Calculated properties

r²SCAN+rVV10 predicts that BeAlPSe [P3m1] has a calculated band gap of 2.29 eV.
HSE06 predicts that triclinic MoNa4O5 [No. 2] has a calculated band gap of 4.39 eV.
GW (G₀W₀@r²SCAN) gives K2LiV5O14·5H2O [P-1] a calculated band gap of 4.29 eV.
HSE06 gives trigonal MgGeSeCl2 [No. 156] a calculated band gap of 2.93 eV.
r²SCAN predicts that Cr23C6-type Fe23B6 [No. 225] has a calculated band gap of 0.00 eV.
r²SCAN gives monoclinic AlGa4Ir2Co3 [No. 12] a calculated band gap of 0.00 eV.
PBEsol predicts that Hg2Nb2O7 [Fd-3m] has a calculated band gap of 0.54 eV. In experiments on it, the band gap is 1.8 eV (n-type electrode).
r²SCAN gives tetragonal ordered Hg0.5Cd0.5Ge0.5Si0.5P2 [No. 82] a calculated band gap of 1.39 eV.
r²SCAN+rVV10 predicts that rhombohedral Ge17Te2 [No. 166] has a calculated band gap of 0.13 eV.
r²SCANh gives IrGa32As7P24 [P-43m] a calculated band gap of 1.95 eV.
HSE06 gives monoclinic AlGa2P3 [No. 9] a calculated band gap of 2.29 eV.
HSE06 predicts that monoclinic AgMo2P3O12 [No. 15] has a calculated band gap of 1.69 eV.